{"formula": "amorphous phase of InGaZnO4 (3 K/ps quench)", "case": "O atom (bonded to 2 Ga and 2 Zn; 3.24 Å from the defect) at an O vacancy (charge 0; the missing O was bonded to 2 Ga and 1 Zn; nearest metals Zn at 1.4 Å, Ga at 1.6 Å, Ga at 2.6 Å, Ga at 3.2 Å and Zn at 3.5 Å)", "xc": "r2SCAN", "remark": "not checked against measurements; a learned potential made the glass; with the core hole its sign may differ", "initial-state O 1s binding-energy shift (relative to its element's mean in the defect-free film) [eV]": 0.49, "initial-state O 1s binding-energy shift (relative to the same atom without the defect) [eV]": -0.44}
{"formula": "free pair of neutral sodium and zirconium atoms", "case": "lowest-energy electronic solution found, vs. two non-interacting atoms", "xc": "scalar-relativistic PBE0", "remark": "not checked against measurements", "interaction energy (1.1 Å apart) [eV]": 57.04, "interaction energy (1.2 Å apart) [eV]": 39.33, "interaction energy (1.3 Å apart) [eV]": 26.89, "interaction energy (1.4 Å apart) [eV]": 18.29, "interaction energy (1.5 Å apart) [eV]": 12.36, "interaction energy (1.6 Å apart) [eV]": 8.419}
{"formula": "Pt(MeCp)Me3 adsorbed on Si0.5Ge0.5(100)-(2×1), with one H on each dimer atom", "case": "adsorbed as the whole molecule, 0.82 per square nanometre", "xc": "r2SCAN+rVV10", "remark": "one random arrangement of the alloy", "shortest nonbonded distance from adsorbate Pt to surface H [Å]": 3.07}
{"formula": "clean Si(111)-2×2 with adatoms", "case": "band of the bend of SiH bonded to four Si (2 modes per cell) at the reacting site after the step Si2H6(g) → Si2H5* + H* (at an adatom and the nearest rest atom (bare Si and bare Si)), 1.5 nm² supercell", "xc": "r2SCAN+rVV10", "remark": "not checked against measurements; this method's intensities are noisy on Si and Ge, and weak ones by twofold or more; the product may have lower forms", "infrared intensity (per cell, field normal to the surface) [km/mol]": 0.1}
{"formula": "atomic H adsorbed on GaAs(100)-(2×2), ending in As-S pairs", "case": "coverage of 0.78 nm⁻²", "xc": "HSE06-D3//r2SCAN+rVV10", "remark": "not checked against measurements; a bond of the surface opens", "adsorption energy (negative if bound) [eV]": -1.91, "adsorption energy (against half a free H2 molecule) [eV]": 0.36}
{"formula": "gas-phase reaction [Sr(NEtMe)2]2 → 2 Sr(NEtMe)2", "xc": "a collision-limit estimate on ωB97M-V//PBE0-D3(BJ)", "remark": "not checked against measurements", "log10 of an upper bound on the high-pressure rate constant in s⁻¹ (200 °C)": -7.8, "log10 of an upper bound on the high-pressure rate constant in s⁻¹ (300 °C)": -3.1, "log10 of an upper bound on the high-pressure rate constant in s⁻¹ (400 °C)": 0.3}
{"formula": "brookite TiO2 alloyed with Si on the Ti sublattice (4 Si per 8 formula units)", "case": "a single unstressed quasi-random cell", "xc": "LDA", "remark": "the same calculation in r2SCAN+rVV10 missed its lab check; these methods wrongly put other TiO2 phases below rutile; the brookite cell's phonons weren't tested", "energy relative to the rutile phase [meV per formula unit]": 2.7}
{"formula": "CH2C* → CHC* + H* on Pt(111)", "xc": "harmonic transition-state theory on rev-vdW-DF2", "remark": "this method missed its lab check on barriers", "log10 of the forward rate constant in s⁻¹ (200 °C)": -0.7, "log10 of the forward rate constant in s⁻¹ (300 °C)": 1.8, "log10 of the forward rate constant in s⁻¹ (400 °C)": 3.6, "log10 of the backward rate constant in s⁻¹ (300 °C, per site at unit coverages)": 7.4}
{"formula": "neutral complex [PbF2(H2O)] in water", "case": "distorted trigonal pyramidal, singlet", "xc": "ωB97M-V/SMD//B3LYP-D4 with no outer waters", "HOMO energy [eV]": -10.492, "LUMO energy (may be a diffuse state) [eV]": 0.716, "continuum solvation energy [kJ/mol]": -169.9, "dipole moment [D]": 11.91}
{"formula": "α-AlF3(01-12) at its fivefold-coordinated site", "case": "ligand transfer F* + Al(CH3)3 → CH3* + AlF(CH3)2, which hands CH3 to a top Al atom (originally bonded to 5 F), surface unit cell of 1.92 nm²", "xc": "RPBE//r2SCAN+rVV10", "remark": "r2SCAN+rVV10 missed its lab check on barriers; a lower path may exist; no saddle was found", "activation barrier (from the adsorbed state) [eV]": 1.43}
{"formula": "free pair of neutral potassium and bromine atoms", "case": "collision treated classically, repulsive wall only, lowest state found, as a function of relative translational energy", "xc": "scalar-relativistic LDA", "remark": "not checked against measurements", "momentum-transfer cross section (at 100 eV) [Å²]": 4.15, "momentum-transfer cross section (at 300 eV) [Å²]": 2.42, "momentum-transfer cross section (at 1000 eV) [Å²]": 1.16, "momentum-transfer cross section (at 3000 eV) [Å²]": 0.564}
{"formula": "adsorbate-free (111) surface of CoSi2 with Si/Co/Si as its top three atomic layers", "case": "C atom (bonded to 3 H and Si; one of 3 alike) of intact adsorbed SiMe3(NMe2), surface coverage 0.91 nm⁻²", "xc": "r2SCAN ΔSCF on r2SCAN+rVV10 geometries", "remark": "its lab check passed, but had no case like this; the hole is probably overscreened in this small cell", "core-level C 1s binding energy (from the Fermi level, calibrated to one measured line) [eV]": 284.32}
{"formula": "CH3CH2CH* → CH3CH2C* + H* on Rh(211)", "xc": "rev-vdW-DF2", "C-H distance in the transition state (breaking bond) [Å]": 1.40, "magnitude of the transition state's imaginary frequency (rigid slab) [cm-1]": 337, "net Bader charge on the adsorbate in the transition state [e]": -0.22, "zero-point correction to the forward barrier [eV]": -0.11}
{"formula": "(100)-oriented RuSi surface", "sg": "Pm-3m", "case": "outer planes as cut: Ru/Si/Ru/Si at depths of 0.0/1.5/2.9/4.4 Å", "xc": "rev-vdW-DF2", "remark": "not checked against measurements", "work function [eV]": 4.7}
{"formula": "CH3C(O)CHCCH2(ads) → CH3CCHCCH2(ads) + O(ads) on Al3Sc(111) with mixed Al/Sc termination", "xc": "RPBE//rev-vdW-DF2", "activation barrier from the adsorbed reactant [eV]": 0.74, "energy of the transition state relative to the gas-phase reactant [eV]": -1.03}
{"formula": "HCOOH adsorbed on 4H-SiC(0001), with one OH on each top Si atom", "case": "coverage 1.02 per nm², intact", "xc": "r2SCAN+rVV10", "remark": "an idealized termination", "shortest hydrogen bond (O-H···O, from the adsorbate's H to the acceptor) [Å]": 1.64, "largest change in O-H bond length on adsorption [Å]": 0.031, "largest change in C-O bond length on adsorption [Å]": -0.026, "largest change in C-H bond length on adsorption [Å]": 0.001}
{"formula": "amorphous In-Ga-Zn oxide (In:Ga:Zn = 2:3:1)", "case": "O atom (bonded to 1 In and 2 Ga at 1.82 to 2.14 Å), defect-free, quenched sample 2", "xc": "HSE06 on r2SCAN geometries", "remark": "such values missed their lab check; a learned potential made the glass", "quadrupole coupling C_Q of ¹⁷O [MHz]": 3.47}
{"formula": "free pair of neutral zirconium and thallium atoms", "case": "putative electronic ground state", "xc": "scalar-relativistic r2SCAN", "highest occupied orbital energy (0.8 Å apart) [eV]": -3.69, "highest occupied orbital energy (0.9 Å apart) [eV]": -3.64, "highest occupied orbital energy (1 Å apart) [eV]": -3.60, "highest occupied orbital energy (1.1 Å apart) [eV]": -3.54, "highest occupied orbital energy (1.2 Å apart) [eV]": -3.48, "highest occupied orbital energy (1.3 Å apart) [eV]": -3.91}
{"formula": "bixbyite In2O3", "case": "silicon-on-indium substitution complexed with a nitrogen-on-oxygen substitution, charge +3, spin 1/2, on the In site with 6 O at a mean 2.19 Å, about C1 symmetry, nucleus: In with 5 O at 2.09 to 2.31 Å, 3.56 Å from the atom with the most spin", "xc": "DD-PBE0 on HSE06 geometries", "remark": "the sign means little, as η is near 1", "quadrupole coupling eQVzz/h of ¹¹⁵In [MHz]": 216}
{"formula": "gas-phase conversion of MoF6 to MoClF5 via protonolysis by HCl with release of HF", "xc": "ωB97X-D3(BJ)", "activation entropy at 298 K and 1 bar (from separated reactants, singlet path) [J/(mol K)]": -135.4, "zero-point contribution to the activation enthalpy (from separated reactants, singlet path) [kJ/mol]": 3.2}
{"formula": "GaP", "sg": "F-43m", "case": "glide on (110) with slip vector 1/2[1-10]", "xc": "r2SCAN", "slip vector length [Å]": 3.855}
{"formula": "NbF5* + SiI3* → NbF4* + SiFI3* step on the (10-12) surface of NbSi2 with Si termination", "xc": "harmonic transition-state theory on r2SCAN+rVV10//rev-vdW-DF2", "remark": "the same calculation in rev-vdW-DF2 missed its lab check on barriers; further bonds break past the saddle", "log10 of the forward rate constant in s⁻¹ (200 °C, per site at unit coverages)": 8.2, "log10 of the forward rate constant in s⁻¹ (300 °C, per site at unit coverages)": 8.8, "log10 of the forward rate constant in s⁻¹ (400 °C, per site at unit coverages)": 9.2, "log10 of the backward rate constant in s⁻¹ (300 °C, per site at unit coverages)": 10.3}
{"formula": "amorphous-phase Ga2O3", "case": "O atom (bonded to 3 Ga; 3.77 Å from the defect) (the higher in coupling of 2 such) at interstitial H (charge +1; as a hydroxyl; nearest metals Ga at 2.5 Å, Ga at 2.7 Å, Ga at 2.8 Å, Ga at 2.8 Å and Ga at 2.8 Å)", "xc": "HSE06 on r2SCAN geometries", "remark": "such values missed their lab check; a learned potential made the glass", "quadrupole coupling C_Q of ¹⁷O [MHz]": 6.42}
{"formula": "electron-induced dipolar dissociation of gaseous HfHF into F⁻ and HfH⁺", "xc": "r2SCAN-D4//ωB97X-D3(BJ)", "remark": "not checked against measurements", "thermochemical threshold energy at 0 K [eV]": 10.40}